Simulation summary

## a-In-Zn-O (cation ratio In:Zn = 1:5), O atom (bonded to 4 Zn; 3.17 Å from the defect) at an O vacancy (charge 0; the missing O was bonded to 4 Zn; nearest metals Zn at 1.7 Å, Zn at 1.7 Å, Zn at 1.8 Å, Zn at 2.4 Å and Zn at 3.2 Å)
r2SCAN results
remark: not checked against measurements; a learned potential made the glass; with the core hole its sign may differ
O 1s binding energy shift in the initial-state approximation, relative to the O mean in the pristine film: 0.15 eV
O 1s binding energy shift in the initial-state approximation, relative to the same atom without the defect: -0.01 eV

## a-In-Ga-O (cation ratio In:Ga = 1:1), O atom (bonded to 3 In and 1 Ga; 3.41 Å from the defect) at interstitial H (charge +1; as a hydroxyl; nearest metals In at 2.6 Å, In at 2.6 Å, In at 3.0 Å, In at 3.4 Å and In at 3.4 Å)
r2SCAN results
remark: not checked against measurements; a learned potential made the glass; without the cell's charged background, about 0.2 eV higher per unit of positive charge; with the core hole its sign may differ
O 1s binding energy shift in the initial-state approximation, relative to the O mean in the pristine film: 0.09 eV
O 1s binding energy shift in the initial-state approximation, relative to the same atom without the defect: 0.02 eV